DFT results

Ni3(AsO4)2 [Cmce], (110) surface by r²SCAN -> surface energy γ 1.2 J/m²